Compound & Symmetry & Method & Remark & Result \\
\hline
Y3ScO6 & Ia-3 & r²SCAN & - & lattice contribution to the thermal conductivity along a at room temperature (Boltzmann transport, r2SCAN functional) 8.89 W/(m K); κ$_{lat}$,b (300 K, BTE, r2SCAN) 8.89 W/(m K); lattice contribution to the c-axis thermal conductivity at room temperature from Boltzmann transport theory at the r2SCAN level 8.89 W/(m K); mean free path above which phonons carry half of the heat at room temperature (Boltzmann transport, r²SCAN) 70.8 nm; Tr(κ$_L$)/3 of the isotopically pure material at room temperature (BTE, r2SCAN functional) 8.90 W/(m K); 4ph scattering rate Γ$_{4ph}$ normalised by the total rate for heat-carrying modes at room temperature (BTE with r2SCAN force constants) 2.0 % \\
In$_3$Ni$_9$H$_2$ & P-3m1, No. 164 & r²SCAN & the magnetic order is undecided & magnetic moment 0.05 μB per atom \\
TiGeO3 & R-3 & HSE06+D3 & - & computed VBM–CBM gap 1.93 eV \\
double perovskite LuBa$_2$SbO$_6$ & - & HSE06 & - & BTE-calculated κ$_{latt}$ in the direction of easiest heat flow at room temperature (DFT-HSE06) 4.82 W/(m K) \\
NbTi$_7$N$_8$ & Fm-3m, No. 225 & r²SCAN & - & magnetic moment 0.00 μB per atom \\
ordered ScSe$_{0.25}$S$_{0.75}$ & Cmmm, No. 65 & r²SCAN & - & G 56 GPa; Young's modulus E 141 GPa \\
Sb$_2$TeSe$_2$ & R-3m, No. 166 & HSE06 & - & computed smallest direct band-gap energy E$_g$,dir 0.76 eV \\
ZnCuKTe$_2$ & I-4m2, No. 119 & r2SCAN+rVV10 & - & E$_f$ -0.62 eV/atom \\